Q: What does r2SCAN+rVV10 give for FeRh2In (space group R-3m) (remark: not the ground state)?
A: The net spin moment is 0.0 μB/atom.

Task: estimate the rMS-RPBEl result for orthorhombic intermetallic MnFe3Al2 (space group Cmmm).
Answer: net spin moment 0.3 μB/atom

Task: estimate the HISS result for LaNiO4 (space group P-1) (-2% uniaxial strain along [001]).
Answer: net spin moment 0.2 μB/atom

Q: What does WC give for kutnahorite (CaMnC2O6)?
A: The net spin moment is 0.5 μB/atom.

Q: What does LDA give for L21 MnFe2Ga (remark: not the ground state)?
A: The net spin moment is 0.5 μB/atom.

Task: estimate the HSE06 result for tetragonal RbFe2As2 (rubidium iron arsenide) (space group I4/mmm).
Answer: net spin moment 0.9 μB/atom

Q: What does PBEsol give for monoclinic FeCoSn3Si (iron cobalt tin silicide) (space group C2)?
A: The net spin moment is 0.1 μB/atom.

Task: estimate the r2SCANh result for rhombohedral NaRuF6 (sodium ruthenium fluoride) (space group R-3) (+1% (0001) biaxial strain, out-of-plane dimension fixed).
Answer: net spin moment 0.4 μB/atom

Q: What does r2SCAN give for tetragonal FeTaO4 (iron tantalum oxide) (space group I-4m2) (-3.6% (001) biaxial strain, out-of-plane dimension fixed)?
A: The net spin moment is 0.0 μB/atom.

Task: estimate the LDA (VWN) result for ErAlO3 (space group R-3c).
Answer: net spin moment 0.6 μB/atom

Task: estimate the PBEsol result for tetragonal intermetallic Co2RhAl3 (space group P4/mmm).
Answer: net spin moment 0.0 μB/atom

Q: What does N12 give for MnNiO2 (space group Cmmm)?
A: The net spin moment is 1.1 μB/atom.

Task: estimate the HSE06 result for trigonal Cd2MnI6 (cadmium manganese iodide) (space group P-31m).
Answer: net spin moment 0.6 μB/atom

Q: What does PBEsol give for cubic SrPbFeNbO6 (space group F-43m) (remark: not the ground state; doubtful: two programs disagree under PBEsol)?
A: The net spin moment is 0.5 μB/atom.

Task: estimate the rev-vdW-DF2 result for SrCoO2 (space group P3121).
Answer: net spin moment 0.8 μB/atom

Task: estimate the AM05 result for tetragonal intermetallic Mn4Co3Ni (space group P4/mmm).
Answer: net spin moment 2.1 μB/atom

Q: What does LDA give for hexagonal TaNiP (tantalum nickel phosphide) (space group P63/mmc) (at the lattice parameters of HfNiP)?
A: The net spin moment is 0.0 μB/atom.

Q: What does PBEsol+SOC give for orthorhombic YErC4 (yttrium erbium carbide) (space group Cmmm) (at the lattice parameters of LaYC4)?
A: The net spin moment is 0.4 μB/atom.

Task: estimate the PBEsol+SOC result for orthorhombic intermetallic Fe2Pt (space group Cmmm) (at the lattice parameters of Fe2Co).
Answer: net spin moment 1.6 μB/atom

Task: estimate the r2SCAN result for tetragonal intermetallic Au2Ni3 (space group I4/mmm) (external pressure of 3 GPa).
Answer: net spin moment 0.3 μB/atom

Task: estimate the PBEsol result for hexagonal LaGdCo6B4 (lanthanum gadolinium cobalt boride) (space group P6/mmm).
Answer: net spin moment 0.6 μB/atom

Task: estimate the HSE06 result for hexagonal TiAs (titanium arsenide) (space group P-6m2).
Answer: net spin moment 0.5 μB/atom

Task: estimate the HSE06 result for Mn5SbTe2 (space group I4/mmm).
Answer: net spin moment 2.4 μB/atom

Q: What does rVV10 give for VMoSSe3 (space group P3m1) (on the lattice of NbMoSSe3)?
A: The net spin moment is 0.2 μB/atom.